DFT results

According to r²SCAN shifted to the HSE06 gap, Rb4PuO5 (I4, tetragonal) has a direct optical absorption onset E_onset at 1 μm⁻¹ of 3.22 eV, a calculated absorption onset relative to the band gap of 0.16 eV, a direct optical absorption onset E_onset at 10 μm⁻¹ of 4.23 eV, a coefficient of direct absorption for 589 nm light of 0.00 per μm and an ideal solar conversion efficiency of a 0.5 micron thick PV cell without phonon-assisted absorption of 0.6 %.

According to r²SCAN shifted to the HSE06 gap, RbNaPuO3 (P21/m, monoclinic) has a direct optical absorption onset E_onset at 1 μm⁻¹ of 3.24 eV, a calculated absorption onset relative to the band gap of 0.06 eV, a direct optical absorption onset E_onset at 10 μm⁻¹ of 4.10 eV, a coefficient of direct absorption for 589 nm light of 0.00 per μm and an ideal solar conversion efficiency of a 0.5 micron thick PV cell without phonon-assisted absorption of 2.1 %.

According to r²SCAN+rVV10 shifted to the HSE06 gap, K3Er3NpS8 (R-3m, rhombohedral) (remark: 4f levels left out) has a direct optical absorption onset E_onset at 1 μm⁻¹ of 3.19 eV, a calculated absorption onset relative to the band gap of 0.21 eV, a direct optical absorption onset E_onset at 10 μm⁻¹ of 4.06 eV, a coefficient of direct absorption for 589 nm light of 0.00 per μm and an ideal solar conversion efficiency of a 0.5 micron thick PV cell without phonon-assisted absorption of 1.3 %.

According to r²SCAN shifted to the HSE06 gap, CsAgP2O6 (P21/c, monoclinic) has a direct optical absorption onset E_onset at 1 μm⁻¹ of 5.82 eV, a calculated absorption onset relative to the band gap of 1.05 eV, a direct optical absorption onset E_onset at 10 μm⁻¹ of 7.94 eV, a coefficient of direct absorption for 589 nm light of 0.00 per μm and an ideal solar conversion efficiency of a 0.5 micron thick PV cell without phonon-assisted absorption of 0.0 %.

At the r²SCAN shifted to the HSE06 gap level, TmScO2Se (P21/m, monoclinic) (remark: 4f levels left out) shows a direct optical absorption onset E_onset at 1 μm⁻¹ of 3.79 eV, a calculated absorption onset relative to the band gap of 0.47 eV, a direct optical absorption onset E_onset at 10 μm⁻¹ of 4.36 eV, a coefficient of direct absorption for 589 nm light of 0.00 per μm and an ideal solar conversion efficiency of a 0.5 micron thick PV cell without phonon-assisted absorption of 0.2 %.

At the r²SCAN+rVV10 shifted to the HSE06 gap level, K2PbSnCl6 (R3, rhombohedral) shows a direct optical absorption onset E_onset at 1 μm⁻¹ of 3.78 eV, a calculated absorption onset relative to the band gap of 0.01 eV, a direct optical absorption onset E_onset at 10 μm⁻¹ of 4.00 eV, a coefficient of direct absorption for 589 nm light of 0.00 per μm and an ideal solar conversion efficiency of a 0.5 micron thick PV cell without phonon-assisted absorption of 0.3 %.

At the r²SCAN shifted to the HSE06 gap level, K2NaLaF6 (P21/c) shows a direct optical absorption onset E_onset at 1 μm⁻¹ of 8.89 eV, a calculated absorption onset relative to the band gap of 0.28 eV, a direct optical absorption onset E_onset at 10 μm⁻¹ of 9.30 eV, a coefficient of direct absorption for 589 nm light of 0.00 per μm and an ideal solar conversion efficiency of a 0.5 micron thick PV cell without phonon-assisted absorption of 0.0 %.

According to r²SCAN+U shifted to the HSE06 gap, Rb3Zn2MnF9 (P-3m1) has a direct optical absorption onset E_onset at 1 μm⁻¹ of 6.15 eV, a calculated absorption onset relative to the band gap of 1.35 eV, a direct optical absorption onset E_onset at 10 μm⁻¹ of 7.94 eV, a coefficient of direct absorption for 589 nm light of 0.00 per μm and an ideal solar conversion efficiency of a 0.5 micron thick PV cell without phonon-assisted absorption of 0.0 %.